When B on the C site (site 2 of 2) in Zr₂CN [No. 164] (substituted fraction x = 1/9) is calculated with DFT (LDA) (remark: doubtful: it includes the strain energy of another functional's geometry), the ΔE_sub is 1.09 eV. When P on the Te site (3-fold site) in In₃Te₄ [No. 166] (substituted fraction x = 1/16) is calculated with optB88-vdW (remark: doubtful: it includes the strain energy of another functional's geometry), the ΔE_sub is 1.06 eV. When I on the Te site (next to 3 Sb) in GST124 (GeSb₂Te₄) [No. 160] (substituted fraction x = 1/16) is calculated with DFT (LDA) (remark: doubtful: it includes the strain energy of another functional's geometry), the ΔE_sub is -0.08 eV. When Mn on the Ti site (6-fold site) in Ti₂NbCAs₂ [No. 156] (substituted fraction x = 1/8) is calculated with DFT (PBE) (remark: doubtful: it includes the strain energy of another functional's geometry), the ΔE_sub is 1.56 eV. We ran PET-OMat-S (machine-learned potential) on As on the Ge site (site 4 of 4) in ordered Ge₀.₈Si₀.₂ [No. 12] (substituted fraction x = 1/24) and found that its ΔE_sub is 0.21 eV. When In substituting for Si in HfSiN2O [P21] (1 in 6) is calculated with DFT (PBE), the ΔE_sub is 5.45 eV. We ran r2SCAN+rVV10 on Ni on the Zn site (site 2 of 2) in CdZn₂O₃ [No. 4] (substituted fraction x = 1/8) (remark: doubtful: it includes the strain energy of another functional's geometry) and found that its ΔE_sub is 1.68 eV. When La on the Sr site in ordered SrHf₀.₅Zr₀.₅O₃ [No. 87] (substituted fraction x = 1/6) is calculated with revPBE (remark: doubtful: it includes the strain energy of another functional's geometry), the ΔE_sub is 0.91 eV.